Calculated properties

| formula | symmetry | system | method | remark | result |
|---|---|---|---|---|---|
| N₂O on the silanol-free α-quartz SiO₂(0001) surface terminated by Si–O–Si bridges | - | not dissociated, surface concentration 0.70E14 cm-2 | r2SCAN+rVV10 | - | shortest non-bonded adsorbate N to surface O distance 3.02 angstrom; largest change in N-N bond length on adsorption -0.001 angstrom; largest adsorption-induced change in N-O bond length 0.001 angstrom |
| amorphous 2:1:2 indium-gallium-zinc oxide | - | In atom (neighbours O at 2.07, 2.12, 2.13, 2.15 and 2.21 Å; nearest metal Ga at 3.16 Å; 6.45 Å from the defect) at an O vacancy holding one H (charge 0; as H on metal; the missing O was bonded to 1 In, 1 Ga and 1 Zn; nearest metals Ga at 1.8 Å, Zn at 1.9 Å, In at 2.7 Å, Zn at 3.0 Å and Zn at 3.3 Å) | HSE06 on r2SCAN geometries | a learned potential made the glass; it may ionize in a larger cell; this form is never the stable one in HSE06 | l = 0 component of the spin population in the atom's PAW augmentation sphere 0.005 electrons; n_p↑ − n_p↓ within the atomic PAW sphere 0.004 electrons; n_d↑ − n_d↓ in the atom's PAW sphere 0.001 electrons |
| ligand dissociation AlH(N(CH₃)₃)* → AlH* + N(CH₃)₃* on the Al/Ni-terminated (110) facet of NiAl | - | - | harmonic transition-state theory on rev-vdW-DF2 | this method missed its lab check on barriers | log10 k_fwd (s⁻¹) at 200 °C 7.0; log10 k_fwd (s⁻¹) at 300 °C 8.1; log10 k_fwd (s⁻¹) at 400 °C 8.9; 300 °C reverse rate constant per site at unit coverages, log10(k/s⁻¹) 8.5 |
| Hf(NMe2)4 adsorbed on bare β-Mo2N(001) | - | not dissociated, surface concentration 0.69E14 cm-2 | vdW-DF2 | the same calculation in r2SCAN+rVV10 missed its lab check; the surface is metastable, as it has a lower form | adsorption energy, defined as E(adsorbate/surface) − E(surface) − E(free adsorbate) -2.45 eV |
| amorphous In-Ga-Zn oxide (In:Ga:Zn = 2:2:1) | - | O atom (bonded to 3 In and 1 Ga; 3.71 Å from the defect) at interstitial H (charge +1; as a hydroxyl; nearest metals Zn at 2.4 Å, Zn at 2.4 Å, In at 2.7 Å, In at 3.4 Å and Ga at 3.5 Å) | HSE06 on r2SCAN geometries | such values missed their lab check; a learned potential made the glass | ¹⁷O quadrupolar coupling constant C_Q 1.29 MHz |
| CH₂CO on the (110) surface of molybdenum | - | - | rev-vdW-DF2 | this method missed its lab check | energy of adsorption (negative = exothermic) -2.82 eV; formation energy relative to CH₄(g), H₂O(g) and H₂(g) 1.04 eV |
| dissociation of adsorbed Al(CH₂CHCH₂)Cl₂ into adsorbed Al(CH₂CHCH₂)Cl and Cl on the Al/Co-terminated CoAl(110) surface | - | - | rev-vdW-DF2 | - | stretched Al-Cl bond length in the TS geometry (bond breaking) 2.55 angstrom; absolute value of the transition-state imaginary frequency, frozen slab 72 cm-1; net Bader charge of the adsorbate at the transition state -0.30 e; ZPE correction to the forward barrier -0.01 eV |
| Ag | Fm-3m | jump of one solute Ga atom into a neighboring Ag vacancy, 2.9 Å jump with fractional vector 0, 0.5, 0.5 | r2SCAN meta-GGA | not checked against measurements | migration barrier 0.29 eV |
| gas-phase reaction SiMe3(NEt2) + NH3 → SiMe3(NH2) + HNEt2 | - | - | PBE0-D3(BJ) | not checked against measurements; the barrier from the reactants' complex may be much higher | one-step barrier height in enthalpy at 298 K with respect to the free reactants 130.4 kJ mol⁻¹; ΔS‡ (298 K, 1 bar), one step, relative to separated reactants -167 J/(mol K) |
| 3C-carborundum | F4̄3m, no. 216 | Zn_{Si} | r2SCAN meta-GGA | this charge state isn't settled | d_min(Zn–C), q = 0 1.99 angstrom; Zn dopant offset from the lattice site at q = 0 0.05 angstrom |
| a-Al₂O₃ slab with 7.2 surface OH per nm² | - | reaction MoCl5 → MoCl4* + Cl* at a full inhibitor layer of dichlorodimethylsilane (bound by SiMe2Cl2 + H* → SiC2H6Cl* + HCl; 3.6 per nm²), less one molecule per cell,, in-plane cell area 1.11 nm² | HSE06-D3(BJ)//r2SCAN+rVV10 | not checked against measurements; one patch of a glass that a learned potential made; the slab has a lower form | transition-state level, with the zero of energy at the separated reactants 0.50 eV; barrier height measured from the adsorbed state 1.36 eV; shift of the transition-state energy by the inhibitor, inhibited less uninhibited surface, each at its best site 2.46 eV |
| clean Ge(001)-(2×1) surface | - | reaction As (second layer) + Ge (top layer) → As (top layer) + Ge (second layer) (direct exchange between the top two layers; the two bonded atoms swap places directly, with no adatom or vacancy to help), in-plane supercell area 2.56 nm² | rev-vdW-DF2//r2SCAN+rVV10 | not checked against measurements | reaction energy, E(products) − E(reactants) -0.35 eV |